DFT results

2H-tungsten disulfide [P63/mmc] ((0001) biaxial strain, ε_∥ = +2%) was studied in PBE+D3(BJ), where its a equals 3.217 Å and its cell length c equals 12.06 Å. As measured, unstrained WS2 (tungstenite, P63/mmc) has a = 3.18 Å. Within PBE, MnFeNi2 [I-4m2] is found to have a formation energy from the elements of 0.01 eV per atom.